r2SCAN meta-GGA run on orthorhombic Sc3PtC (space group #74) finished: states at Fermi level with spin-orbit coupling = 0.81 per eV per atom, cohesive energy with spin-orbit coupling = 5.85 eV/atom
r2SCAN meta-GGA run on tetragonal CrMnPt6 (space group #123) finished: states at Fermi level with spin-orbit coupling = 1.14 per eV per atom, cohesive energy with spin-orbit coupling = 5.10 eV/atom
r2SCAN meta-GGA run on YPtZn3 (space group P21/m) finished: states at Fermi level with spin-orbit coupling = 0.37 per eV per atom, cohesive energy with spin-orbit coupling = 3.36 eV/atom
r2SCAN meta-GGA run on Ba3Mg7Pt4 (space group C2/m) finished: states at Fermi level with spin-orbit coupling = 0.41 per eV per atom